Computed values

PBE+D3 run on InAlS3 [No. 155] finished: m_e* = 0.13 m_e